Calculated properties

Task: estimate the r2SCAN ΔSCF result for a Zn atom (neighbours O at 1.89, 1.99 and 2.00 Å; H at 1.63 Å; nearest metal Zn at 2.77 Å; 1.63 Å from the defect) at interstitial H (charge -1; as H on metal; nearest metals Zn at 1.6 Å, Zn at 1.7 Å, Zn at 2.5 Å, Zn at 2.9 Å and Zn at 3.1 Å) in amorphous InGaZnO4 of low density (5.53 g/cm³) (remark: not checked against measurements; a learned potential made the glass; usually not the lowest form at this charge; includes a lasting rearrangement of the glass; without the cell's charged background, about 0.2 eV higher per unit of positive charge).
Answer: Zn 2p core-level binding energy shift relative to the Zn average in the defect-free film 0.14 eV